DFT results

reaction of H3PO4 with Ge(OH)F2–OGe(OH)3 (model compound for GeO2) that cleaves the Ge–O linkage in aqueous solution, 3 further explicit waters, etchant at 1 mol/L, associative path
functional: LC-ωPBE-D3(BJ)/SMD//B3LYP-D4
remark: this method missed its lab check; in ωB97M-V/SMD it lies below a neighboring minimum, so is no barrier from that side
ΔG(TS4) vs. separated reactants (2 H transfers, 25 °C): -2.5 kJ mol⁻¹

gas-phase dissociative electron attachment e⁻ + ZrCpBr2 → ZrBr2 + Cp⁻
functional: PBE0-D3(BJ)//ωB97X-D3(BJ)
remark: not checked against measurements
thermodynamic threshold (T = 0 K): 3.00 eV

CF3SH⁺ → CF2SH⁺ + F (gas phase), parent molecule: trifluoromethanethiol
functional: ωB97M-V//ωB97X-D3(BJ)
remark: not checked against measurements
ΔE of dissociation at 0 K: 2.08 eV

NH2/NH-terminated β-Si3N4(0001) with 6.0 NH2 nm⁻² and 6.0 NH nm⁻², surface N atom (bonded to H and Si, and to Zr of the adsorbate; accepting an H bond from N; 0.1 Å above the adsorbate-free surface's top heavy atom) beside the adsorbed product of the step N-Zr(NMe2)3* + NH3 → N-Zr(NH2)(NMe2)2* + HNMe2 (earlier: Zr(NMe2)4 binds at N-H and loses NMe2 as HNMe2), coverage 0.67 per nm²
functional: r2SCAN on r2SCAN+rVV10 geometries
remark: the product may have lower forms
ground-state q_Bader(N): -1.81 e
Bader charge of N with the core hole (hole charge included): -1.49 e

rutile TiO2 with 1 Pb for Ti and 2 interstitial H in 8 formula units, lowest arrangement found, stress-free, space group Cm, the ideal rutile cell's axes a ≤ b, single domain at 0 K and fixed strain
functional: PBEsol
remark: the same calculation in r2SCAN+rVV10 missed its lab check; undoped rutile TiO2 comes out much too soft
isotropic average of the static dielectric tensor: 41.2
a-axis static dielectric constant: 39.0
static dielectric constant along b: 43.9
static dielectric constant along c: 40.8

C interstitial at the asymmetric Σ27 (1 -4 1)/(-11 -4 5) grain boundary in bcc Mo (θ = 35.4°), site ranked 3 of 67 from the most stable by a learned potential, 0.79 solute atoms per nm²
functional: r2SCAN
shortest C–Mo interatomic distance: 2.15 Å
Bader partial charge on the C solute: -1.45 e
atomic volume of the C solute (Voronoi): 11.2 Å³

niobium in place of an ruthenium atom in amorphous Ru50Ta50, mean over sites
functional: r2SCAN
remark: this method missed its lab check; a learned potential made the glass; only 2 sites gave a value; sites were chosen for an easy hop of the host's atom
relative activation energy for vacancy hopping vs Ru (barrier difference less binding): -0.42 eV

amorphous Ga-Zn oxide (Ga:Zn = 1:1), Zn atom (bonded to 3 O; to 4 O without the defect; 2.94 Å from the defect) at an O vacancy holding two H (charge +2; as one H on metal and a hydroxyl; the missing O was bonded to 2 Ga and 2 Zn; nearest metals Ga at 1.8 Å, Zn at 2.6 Å, Zn at 2.9 Å, Ga at 3.0 Å and Zn at 3.1 Å)
functional: r2SCAN
remark: not checked against measurements; a learned potential made the glass; without the cell's charged background, about 0.2 eV higher per unit of positive charge; with the core hole its sign may differ
initial-state Zn 1s core-level binding energy shift relative to the Zn average in the defect-free film: 1.19 eV
initial-state ΔBE(Zn 1s) vs. the same atom without the defect: 0.90 eV